{"formula": "ordered SbP1.25As0.75Ga", "sg": "Cm", "xc": "DFT-PBE", "formation energy per atom [eV atom⁻¹]": 0.02}
{"formula": "Sn2Zn3Pt3", "sg": "Pmm2", "xc": "DFT-PBEsol", "remark": "doubtful", "c lattice constant [Å]": 5.779}
{"formula": "Ga2PAs", "sg": "Pmn21", "case": "+1% biaxial strain in the (001) plane", "xc": "DFT-PBEsol", "remark": "doubtful", "direction-averaged optical dielectric constant": 12.25, "polarization-averaged long-wavelength refractive index": 3.501}
{"formula": "lithium zinc thiophosphate", "sg": "I-4", "xc": "DFT-PBEsol", "remark": "without LO-TO splitting", "top zone-centre optical mode [cm^-1]": 543}
{"formula": "ZnTlGaO4", "sg": "R3m", "case": "at 1.5 GPa", "xc": "SCAN", "electron band mass [m₀]": 0.17}
{"formula": "NiAgAsCl", "sg": "R3m", "case": "biaxially strained by -0.75% in the (0001) plane", "xc": "vdW-DF-cx", "calculated VBM–CBM gap [eV]": 0.00}
{"formula": "MgLi", "sg": "P4/mmm", "xc": "PET-OMAD-S (machine-learned potential)", "remark": "doubtful", "cell volume per atom [Å³ per atom]": 19.8}
{"formula": "SnCoNa2O4", "sg": "C2/m", "case": "biaxially strained by +2% in the (001) plane", "xc": "DFT-r2SCAN", "highest spin moment of any atom [μ_B]": 2.583, "strain-induced change in total energy [meV/atom]": 5.844, "mean biaxial stress (tension positive) [GPa]": 3.993}
{"formula": "HgZnS2", "sg": "P3m1", "xc": "DFT (LDA)", "cell volume per atom [Å³ per atom]": 21.5}
{"formula": "ordered Ga0.5Al0.5N", "sg": "P3m1", "case": "biaxially strained by -0.5% in the (0001) plane", "xc": "DFT-PBE", "a-axis lattice constant [Å]": 3.157, "c lattice constant [Å]": 5.159, "ρ [g/cc]": 4.650, "mean nearest-neighbour distance [Å]": 1.919, "minimum first-shell distance around Ga [Å]": 1.947, "longest center-to-vertex distance in the Ga coordination polyhedron [Å]": 1.983}
{"formula": "TiSnPb2O6", "sg": "Fm-3m", "xc": "DFT-PBEsol", "formation energy per atom [eV atom⁻¹]": -1.90}
{"formula": "NiCo3Si4", "sg": "R3", "case": "uniaxial [1-100] strain of -4.5%", "xc": "DFT-PBEsol", "c lattice constant [Å]": 7.752, "ρ [g/cc]": 6.899, "mean nearest-neighbour distance [Å]": 2.273, "minimum first-shell distance around Si [Å]": 2.231, "longest center-to-vertex distance in the Si coordination polyhedron [Å]": 2.801, "mean lateral strain ε_lat [%]": 1.381}
{"formula": "Al3In3AsSb5", "sg": "Pmm2", "case": "biaxially strained by +1% in the (001) plane", "xc": "DFT-r2SCAN", "calculated VBM–CBM gap [eV]": 0.77}
{"formula": "GaMn2B", "sg": "Pmn21", "xc": "DFT-r2SCAN", "magnetic moment per atom [μB/atom]": 1.19}
{"formula": "Sr2ZrRuO6", "sg": "I4/m", "case": "+1.5% uniaxial strain along [100], other dimensions held", "xc": "MACE-MPA-0 (machine-learned potential)", "strain-induced change in total energy [meV/atom]": 2.076, "uniaxial stress (+ tensile, − compressive) [GPa]": 3.266}
{"formula": "TaGeC2", "sg": "P63mc", "xc": "PET-MAD-S 1.6 (machine-learned potential)", "bulk modulus B_0 [GPa]": 183}